{"formula": "cubic calcium hafnium iron oxide Ca₂HfFeO₆", "sg": "Fm-3m, cubic", "xc": "DFT (PBEsol)", "mass density [g cm⁻³]": 5.946, "mean NN distance [angstrom]": 2.036, "a [angstrom]": 7.711, "mean distance between the calcium site and the 12 closest atoms [angstrom]": 2.728}